Simulation summary

At the rev-vdW-DF2 level, an ordered monolayer of the sulfonic acid C12H26O3S (R-SO3H → RSO3* + H*, R = dodecyl, H* on a surface anion) on clean monoclinic HfO2(-111) (remark: this kind of calculation missed its lab check) shows a preferred areal density based on per-molecule energy (2.29 versus 4.58) of 2.29 molecules/nm².